We ran PBE on a sheet of SbVC2 (+2.4% biaxial strain in its plane) and found that its lowest optical phonon at the zone centre (negative if imaginary) is 100.7 cm⁻¹.
We ran SevenNet-0 (machine-learned potential) on InGaAsSb (space group #160) (+4.5% uniaxial strain along [0001]) and found that its lowest optical phonon at the zone centre (negative if imaginary) is 49.02 cm⁻¹.
When SnZnCu2S4 (space group #121) (+0.8% uniaxial strain along [001]) is calculated with LDA (remark: doubtful: the gap is so narrow that the bands may be crossed or inverted), the calculated smallest direct gap is 0.130 eV.
We ran PBE on hcp Rh (space group #194) and found that its density is 12.04 g/cm³, its mean distance to the nearest neighbour is 2.706 Å, its lattice constant a is 2.729 Å, its lattice constant c is 4.399 Å and its mean distance from the Rh site to its 12 nearest neighbours is 2.718 Å. In experiments on Rh (fcc, Fm-3m), the density is 12.4 g/cm³ (293 K).
We ran TPSS on W3Nb3C5 (space group #8) (remark: doubtful: it includes the strain energy of another functional's geometry) and found that its formation energy is -0.31 eV/atom.
When ordered Sc0.5In0.5N (space group #166) is calculated with r2SCAN, the bulk modulus is 200 GPa.
We ran PBE on SnAg2F6 (space group #162) (remark: doubtful) and found that its hole mass (harmonic mean over directions) is 3.038 m_e.
We ran PBEsol on SnSSe (space group #160) (+0.8% uniaxial strain along [1-100]) and found that its lattice constant a is 7.541 Å, its lattice constant c is 18.30 Å, its density is 5.108 g/cm³, its mean distance to the nearest neighbour is 2.621 Å, its shortest distance from Sn to its first shell of neighbours is 2.574 Å and its longest distance from Sn to its first shell of neighbours is 2.714 Å.